Simulation summary

gas-phase dissociative ionization e⁻ + MoEtCl4 → MoEtCl3⁺ (rearranged) + Cl + 2 e⁻ | B2GP-PLYP-D3(BJ)//ωB97X-D3(BJ) (remark: not checked against measurements) | thermochemical threshold at 0 K: 10.27 eV
gas-phase dissociative ionization e⁻ + Zn(NHtBu) → Zn⁺ + NHtBu + 2 e⁻ | CCSD(T)//ωB97X-D3(BJ) (remark: not checked against measurements) | thermochemical threshold at 0 K: 10.32 eV
gas-phase dissociative electron attachment e⁻ + ZrEtCl3 → ZrCl3⁻ + C2H5 | ωB97M-V//ωB97X-D3(BJ) (remark: not checked against measurements; a ground state's spin is unsure) | thermochemical threshold at 0 K: 1.38 eV
dissociative ionization of gaseous Co(CO)3 to Co(CO)2⁺ + CO + 2e⁻ by electron impact | PBE0-D3(BJ)//ωB97X-D3(BJ) (remark: not checked against measurements) | thermochemical threshold at 0 K: 8.28 eV